Calculated properties

Ru(EtCp)2 adsorbed on bare Ru(0001), coverage 0.99 per nm², reacted: split into RuC14H16 (on Ru) and 2 × H (on Ru), 2 C-H bonds opened | vdW-DF2 (remark: the same calculation in r2SCAN+rVV10 missed its lab check; other products may be lower) | energy of reactive adsorption from the gas phase, negative for exothermic adsorption -0.74 eV
Hf(NEtMe)4 adsorbed on α-cristobalite SiO2(101) with 4.9 single silanols per nm², coverage 0.61 per nm², reacted: HfC12H34N4 (with H2 from the surface, on O) | rev-vdW-DF2//r2SCAN+rVV10 (remark: the same calculation in r2SCAN+rVV10 missed its lab check; other products may be lower) | energy of reactive adsorption from the gas phase, negative for exothermic adsorption -2.73 eV
W(110) with adsorbed TiBr4 and no other surface species or termination layer, coverage 0.88 per nm², reacted: split into TiBr2 (on W) and 2 × Br (on W), 2 Br-Ti bonds opened | vdW-DF2 (remark: the same calculation in r2SCAN+rVV10 missed its lab check; other products may be lower) | energy of reactive adsorption from the gas phase, negative for exothermic adsorption -2.52 eV
N adatom on clean GaN(10-10), coverage 1.01 per nm², reacted: N2 (with N from the surface, unbound) | r2SCAN+rVV10 (remark: not checked against measurements; other products may be lower) | energy of reactive adsorption from the gas phase, negative for exothermic adsorption -3.33 eV
Si2H6 on mono-Cl-terminated Si(100)-(2×1), both dimer atoms carrying one Cl each, coverage 0.85 per nm², reacted: split into SiH3Cl (with Cl from the surface, unbound) and SiH3 (on Si), 1 Si-Si bond opened | rev-vdW-DF2//r2SCAN+rVV10 (remark: not checked against measurements; other products may be lower) | energy of reactive adsorption from the gas phase, negative for exothermic adsorption -0.46 eV
SiH3(NMe2) adsorbed on bare AlN(10-10), coverage 1.08 per nm², reacted: split into SiC2H8N (on Al and N) and H (on Al), 1 Si-H bond opened | HSE06-D3//r2SCAN+rVV10 (remark: not checked against measurements; other products may be lower) | energy of reactive adsorption from the gas phase, negative for exothermic adsorption -4.24 eV
SiCl4 adsorbed on bare α-Al2O3(0001), coverage 0.73 per nm², reacted: split into SiCl3 (on Al and O) and Cl (on Al), 1 Si-Cl bond opened | r2SCAN+rVV10 (remark: not checked against measurements; other products may be lower) | energy of reactive adsorption from the gas phase, negative for exothermic adsorption -2.23 eV
Hf(NEt2)4 adsorbed on hydroxylated anatase TiO2(001), with 4.7 terminal OH per nm², coverage 0.39 per nm², reacted: HfC16H41N4 (with H from the surface, unbound) | rev-vdW-DF2//r2SCAN+rVV10 (remark: not checked against measurements; the real surface's reconstruction is left out; other products may be lower) | energy of reactive adsorption from the gas phase, negative for exothermic adsorption -1.92 eV
MeSH adsorbed on bare Rh(111), coverage 1.01 per nm², reacted: split into CH3S (on Rh) and H (on Rh), 1 S-H bond opened | rev-vdW-DF2 (remark: the same calculation in r2SCAN+rVV10 missed its lab check; other products may be lower) | energy of reactive adsorption from the gas phase, negative for exothermic adsorption -2.49 eV
F2 adsorbed on a free monolayer of MoS2, coverage 0.72 per nm², reacted: split into 2 × F (on S), 1 F-F bond opened | rev-vdW-DF2//r2SCAN+rVV10 (remark: not checked against measurements; other products may be lower) | energy of reactive adsorption from the gas phase, negative for exothermic adsorption -1.80 eV
AlMe3 adsorbed on bare CoSi2(111), ending in a Si-Co-Si trilayer, coverage 0.91 per nm², reacted: split into AlCH3 (on Co and Si) and 2 × CH3 (on Si), 2 Al-C bonds opened | r2SCAN+rVV10 (remark: not checked against measurements; counts from the monomer, though the vapour can be largely dimers; other products may be lower) | energy of reactive adsorption from the gas phase, negative for exothermic adsorption -3.44 eV
SiMe3(NMe2) adsorbed on bare β-Si3N4(0001), coverage 0.67 per nm², reacted: split into SiC4H11N (on N and Si), H (on N) and CH3 (on Si), 1 Si-C and 1 C-H bonds opened | RPBE-D3//r2SCAN+rVV10 (remark: not checked against measurements; the surface is metastable, as it has a lower form; other products may be lower) | energy of reactive adsorption from the gas phase, negative for exothermic adsorption -4.68 eV
C2H4 on H-terminated Si0.5Ge0.5(100)-(2×1), with one H per dimer atom, coverage 0.82 per nm², reacted: C2H5 (with H from the surface, on Si) | RPBE-D3//r2SCAN+rVV10 (remark: not checked against measurements; one random arrangement of the alloy; other products may be lower) | energy of reactive adsorption from the gas phase, negative for exothermic adsorption -1.46 eV
SiHCl3 bound to hydroxylated bixbyite-phase Y2O3(111), areal density of bridging OH 3.1/nm², coverage 0.52 per nm², reacted: split into SiHCl2 (on O) and Cl (on Y), 1 Si-Cl bond opened | HSE06-D3//r2SCAN+rVV10 (remark: not checked against measurements; other products may be lower) | energy of reactive adsorption from the gas phase, negative for exothermic adsorption -3.72 eV
SiHMe3 adsorbed on bare monoclinic ZrO2(-111), coverage 0.75 per nm², reacted: split into SiC3H9 (on O) and H (on Zr), 1 Si-H bond opened | RPBE-D3//r2SCAN+rVV10 (remark: not checked against measurements; other products may be lower) | energy of reactive adsorption from the gas phase, negative for exothermic adsorption -1.07 eV
B2H6 adsorbed on bare Pt(111), coverage 0.94 per nm², reacted: split into B2H3 (on Pt) and 3 × H (on Pt), 4 B-H bonds opened | RPBE (remark: the same calculation in r2SCAN+rVV10 missed its lab check) | energy of reactive adsorption from the gas phase, negative for exothermic adsorption -1.79 eV
atomic H adsorbed on TiN(111), with a full layer of O in the places of the next N, and H on one O in three, coverage 1.08 per nm², reacted: H2 (with H from the surface, unbound) | vdW-DF2 (remark: not checked against measurements; an idealized termination; other products may be lower) | energy of reactive adsorption from the gas phase, negative for exothermic adsorption -2.89 eV
SiH2Cl2 adsorbed on bare α-MoO3(010), coverage 0.77 per nm², reacted: split into SiHCl2 (on O) and H (on O), 1 Si-H bond opened | r2SCAN+rVV10 (remark: not checked against measurements; electrons probably enter the slab's conduction band, so it's sensitive to the cell and method; other products may be lower) | energy of reactive adsorption from the gas phase, negative for exothermic adsorption -1.96 eV
AlMe2(OiPr) adsorbed on Ge(100)-(2×1), with one H on each dimer atom, coverage 0.78 per nm², reacted: its O on 1 Ge, its Al on 1 Ge, inserted into a surface bond, and in the surface 1 Ge-Ge bond opened | rev-vdW-DF2//r2SCAN+rVV10 (remark: not checked against measurements; counts from the monomer, though the vapour can be largely dimers; other products may be lower) | energy of reactive adsorption from the gas phase, negative for exothermic adsorption -0.58 eV
SiH3(NMe2) adsorbed on hydroxylated bixbyite In2O3(111), with 3.4 bridging OH per nm², coverage 0.56 per nm², reacted: split into SiC2H8N (on O) and H (on O), 1 Si-H bond opened | r2SCAN+rVV10 (remark: not checked against measurements; electrons probably enter the slab's conduction band, so it's sensitive to the cell and method; other products may be lower) | energy of reactive adsorption from the gas phase, negative for exothermic adsorption -1.51 eV
TiCl4/WC(0001) (W-terminated, clean), coverage 1.14 per nm², reacted: split into TiCl2 (on W) and 2 × Cl (on W), 2 Ti-Cl bonds opened | vdW-DF2 (remark: the same calculation in r2SCAN+rVV10 missed its lab check; other products may be lower) | energy of reactive adsorption from the gas phase, negative for exothermic adsorption -2.18 eV
acetylacetone (enol) adsorbed on fluorinated wurtzite ZnO(10-10), with 11.9 F per nm², coverage 0.75 per nm², reacted: split into C5H7O2 (on Zn) and H (on O), 1 O-H bond opened | r2SCAN+rVV10 (remark: not checked against measurements; the surface is metastable, as it has a lower form; other products may be lower) | energy of reactive adsorption from the gas phase, negative for exothermic adsorption -1.50 eV
Cu(111) with adsorbed SiH2Br2 and no other surface species or termination layer, coverage 1.14 per nm², reacted: split into SiH2Br (on Cu) and Br (on Cu), 1 Br-Si bond opened | r2SCAN+rVV10 (remark: this method missed its lab check; other products may be lower) | energy of reactive adsorption from the gas phase, negative for exothermic adsorption -1.81 eV
SiBr4 adsorbed on OH-terminated amorphous HfO2 (6.7 OH nm⁻²), coverage 0.84 per nm², reacted: split into SiBr3 (on O) and Br (on Hf), 1 Br-Si bond opened | HSE06-D3//r2SCAN+rVV10 (remark: not checked against measurements; one small patch, and a learned potential made the glass; other products may be lower) | energy of reactive adsorption from the gas phase, negative for exothermic adsorption -2.56 eV
SiI4 on bare C54-phase TiSi2(001), coverage 0.64 per nm², reacted: split into Si (on Si and Ti) and 4 × I (on Ti), 4 I-Si bonds opened | r2SCAN+rVV10 (remark: not checked against measurements; the thin slab distorts; the surface is metastable, as it has a lower form; other products may be lower) | energy of reactive adsorption from the gas phase, negative for exothermic adsorption -6.47 eV
AlHMe2 adsorbed on bare NiSi(010), in the setting Pnma, whose b is the shortest axis, coverage 0.89 per nm², reacted: split into AlCH4 (on Ni and Si) and CH3 (on Si), 1 Al-C bond opened | vdW-DF2 (remark: not checked against measurements; the thin slab distorts; counts from the monomer, though the vapour can be largely dimers; the surface is metastable, as it has a lower form; other products may be lower) | energy of reactive adsorption from the gas phase, negative for exothermic adsorption -1.79 eV
HCl on p(2×2)-O/Ir(111), 0.25 ML O in fcc hollows, coverage 0.98 per nm², reacted: split into Cl (on Ir) and H (on Ir), 1 Cl-H bond opened | vdW-DF2 (remark: not checked against measurements; other products may be lower) | energy of reactive adsorption from the gas phase, negative for exothermic adsorption -0.89 eV
HF adsorbed on OH-terminated amorphous InGaZnO4 (6.9 OH nm⁻²), coverage 0.86 per nm², reacted: split into F (on Ga) and H (on O), 1 F-H bond opened | rev-vdW-DF2//r2SCAN+rVV10 (remark: not checked against measurements; one small patch, and a learned potential made the glass; the surface is metastable, as it has a lower form; other products may be lower) | energy of reactive adsorption from the gas phase, negative for exothermic adsorption -1.50 eV
EtCOOH adsorbed on bare θ-TaN(0001), ending in Ta, coverage 1.12 per nm², reacted: split into C3H5 (on Ta), O (on Ta) and OH (on Ta), 2 C-O bonds opened | r2SCAN+rVV10 (remark: this method missed its lab check; the surface is metastable, as it has a lower form; other products may be lower) | energy of reactive adsorption from the gas phase, negative for exothermic adsorption -8.36 eV
NF3 adsorbed on bare RuAl(110), coverage 1.00 per nm², reacted: split into N (on Al and Ru) and 3 × F (on Al and Ru), 3 F-N bonds opened | r2SCAN+rVV10 (remark: this method missed its lab check; other products may be lower) | energy of reactive adsorption from the gas phase, negative for exothermic adsorption -10.45 eV
HCOOH on clean RuO2(110), coverage 0.85 per nm², reacted: split into CHO2 (on Ru) and H (on O), 1 O-H bond opened | rev-vdW-DF2 (remark: the same calculation in r2SCAN+rVV10 missed its lab check; other products may be lower) | energy of reactive adsorption from the gas phase, negative for exothermic adsorption -2.61 eV